* bare W(110), surface W atom (bonded to 10 W, and to F and Cl of the adsorbate; 0.1 Å above the adsorbate-free surface's top heavy atom) beside reacted ClF3 (split into Cl (on W) and 3 × F (on W)), coverage 0.88 per nm²: r2SCAN+rVV10 (remark: other products may be lower) minimum bond distance r$_{min}$(W–W) 2.64 Å, length of the longest tungsten–tungsten bond 3.20 Å, length of the W-F bond to the adsorbed species 2.35 Å, length of the W-Cl bond to the adsorbed species 2.58 Å